First-principles data

| Compound | Space group | Case | Method | Remark | Result |
|---|---|---|---|---|---|
| TiP-type HfAs | - | +3% biaxial strain in the (0001) plane | r2SCAN | - | relative change in the (0001) interplanar spacing -2.702 % |
| MgCd2HgSTe3 | #6 | - | r2SCAN | - | harmonic average of the effective mass of holes over crystal directions 0.210 m_e |
| Pd5AuC2 | C2 | - | MACE-MPA-0 (machine-learned potential) | - | volume 14 Å3/atom |
| Mg3S2Se | #160 | - | PET-OMat-S (machine-learned potential) | - | formation energy from the elements -1.4 eV/atom |
| LaPtGeSi | #63 | - | PBEsol | - | near-Fermi-level density of states (DOS, window half-width ≈ 0.2 eV) 0.344 states/eV per atom; VRH shear modulus G 56.96 GPa; E_VRH 147.2 GPa; Voigt-Reuss-Hill Poisson ratio ν_VRH 0.292; polycrystalline longitudinal sound velocity 4.620 km s⁻¹; vt (polycrystal) 2.504 km s⁻¹ |
| Pb3F4Br2 | #164 | - | PBEsol | - | softest optical mode frequency at q = 0 (negative if unstable) 24.16 cm^-1; mean electronic dielectric constant ε∞ 3.991; directionally averaged long-wavelength refractive index 1.998; signed birefringence (nε − nω) -0.137 |
| Y4In2O | #11 | +2% biaxial strain in the (001) plane | vdW-DF2 | - | near-Fermi-level density of states (DOS, window half-width ≈ 0.4 eV) 0.711 states/eV per atom |
| Cs2MnF2Cl4 | #139 | - | r2SCAN | - | electron band mass 1.23 m_e |
| K2CaPbI6 | #225 | on the lattice of K2CaPbBr6 | DSH | - | strong-absorption edge at α = 10 × 10⁴ cm⁻¹ 4.752 eV; power reflection coefficient at 589 nm 12.13 %; index of refraction n for 589 nm light 2.069; k (589 nm) 0.000; index of refraction n for 193 nm light 2.297; k (193 nm) 1.056 |
| Cu4Al3 | #146 | - | optPBE-vdW | doubtful: it includes the strain energy of another functional's geometry | E − E(Immm) 30.31 meV atom⁻¹ |
| Y6PdIn2 | #189 | - | MACE-MPA-0 (machine-learned potential) | - | volume 28 Å3/atom |
| H4Pb2CuO4I2 | #99 | - | PBEsol+SOC | - | largest local magnetic moment (spin contribution) 0.583 Bohr magnetons; maximum absolute m_orb over all atomic sites 0.113 Bohr magnetons |
| Ge2H4O2SSe | #7 | at 4 GPa | HSE06+D3 | - | theoretical energy gap 3.4 eV |
| nickel germanide | #12 | +1% biaxial strain in the (001) plane | LDA | - | near-Fermi-level density of states (DOS, window half-width ≈ 0.2 eV) 0.414 states/eV per atom |
| Cs2NbI6 | Fm-3m | - | SCAN+rVV10 | doubtful: it includes the strain energy of another functional's geometry | formation energy from the elements -1.3 eV/atom |
| MnFe8Co3Pt4 | #99 | - | HSE06 | doubtful: it includes the strain energy of another functional's geometry | formation energy from the elements -0.2 eV/atom |